First-principles data

one V atom on free-standing graphene with a divacancy whose 4 rim atoms each carry one H | rev-vdW-DF2 on r2SCAN+rVV10 geometries (remark: the same calculation in r2SCAN+rVV10 missed its lab check) | binding energy at the most stable site, relative to the free atom (positive = bound): 2.51 eV | ETS − E_free atom for penetration through the sheet: -1.65 eV | energy relative to an adatom on the pristine sheet at its deepest site: -1.24 eV | relative energy of the pass-through transition state (zero: adatom on pristine sheet): -0.39 eV
the reaction 2 MoOCl4(g) + 7/2 SiH4(g) → MoSi2(s) + MoO2Cl2(g) + 3/2 SiCl4(g) + 7 H2(g) | RPBE//rev-vdW-DF2 (remark: this method missed its lab check, putting depositions too far uphill) | ΔEel for the reaction: -4.91 eV | reaction Gibbs energy at 200 °C with all gaseous species at partial pressures of 1 bar: -6.99 eV | reaction Gibbs energy at 300 °C with all gaseous species at partial pressures of 1 bar: -7.38 eV | reaction Gibbs energy at 400 °C with all gaseous species at partial pressures of 1 bar: -7.78 eV
hydroxylated α-cristobalite SiO2(101) with 4.9 single silanols per nm², reaction O-Ru(C5H5)* + H2O → O-Ru(OH)* + CpH (co-reactant's ligand exchange; following O-H* + RuCp2 → O-Ru(C5H5)* + CpH; the grafted Ru is bonded to one O and one OH of the surface), 1.63 nm² cell | RPBE//r2SCAN+rVV10 (remark: r2SCAN+rVV10 missed its lab check on barriers; a lower path may exist; a spin crossing wasn't calculated) | surface reaction barrier from the adsorbed reactant, E_act: 1.38 eV | ETS relative to separated reactants: 0.89 eV | activation energy of the reverse reaction starting from an intermediate: 0.62 eV | energetic span δE, max(Ej − Ei) with state j after state i, desorption included: 2.82 eV
RhAl (rhodium aluminide) (Pm-3m), Rh monovacancy (VRh) | PBEsol + transition-state theory with r2SCAN vibrations (remark: the same calculation in r2SCAN missed its lab check on diffusion in compounds) | log10 of the defect diffusion coefficient in cm²/s at 300 °C: -31.1
TiN(111), with a full layer of O in the places of the next N, and H on one O in three versus amorphous HfO2 with 6.7 OH per nm², initial uptake of MoO2Cl2 after the inhibitor butanethiol (100 Pa; a layer with a one-molecule gap in each cell wherever it stays), precursor at 10 Pa | transition-state theory on optB88-vdW//r2SCAN+rVV10 (no better than guessing on published processes) (remark: r2SCAN+rVV10 missed its lab check on sticking probabilities; first steps on ideal surfaces, not a film's selectivity; one patch of a glass that a learned potential made; the limits are for a further step that takes 1 s or no time; this approach missed its lab check on selectivity; uptake on oxidised TiN is rough) | log₁₀ of uptake rate on oxidized TiN over HfO2 (lower limit, 250 °C): -1.1 | upper limit of log10 of the uptake rate on oxidised TiN over that on HfO2 at 250 °C: 0.1
rock salt AlN with Zn on 16.7% of the cation sites and V on 8.33% of the cation sites, stress-free, one quasi-random Al36Zn8V4N48 cell | DFT (r2SCAN) (remark: not checked against measurements) | a: 4.105 angstrom
β-Si3N4 (0001) surface with NH2 and NH densities of 6.0 and 6.0 nm⁻², respectively, reaction N-BCl2* + N2H4 → N-BCl(NHNH2)* + HCl (co-reactant's ligand exchange; following N-H* + BCl3 → N-BCl2* + HCl; the grafted B is bonded to one NH of the surface), 1.50 nm² cell | HSE06-D3(BJ)//r2SCAN+rVV10 (remark: r2SCAN+rVV10 missed its lab check on barriers) | surface reaction barrier from the adsorbed reactant, E_act: 0.61 eV | ETS relative to separated reactants: -0.50 eV | energy barrier of the reverse surface reaction, from adsorbed products: 0.14 eV | energetic span δE, max(Ej − Ei) with state j after state i, desorption included: 0.83 eV
gas-phase reaction BiH2(OiPr) → BiH2(OH) + propene | transition-state theory on ωB97M(2)//PBE0-D3(BJ) (remark: not checked against measurements) | base-10 logarithm of the high-pressure limiting rate constant (in s⁻¹) at 200 °C: -14.2 | base-10 logarithm of the high-pressure limiting rate constant (in s⁻¹) at 300 °C: -9.3 | base-10 logarithm of the high-pressure limiting rate constant (in s⁻¹) at 400 °C: -5.8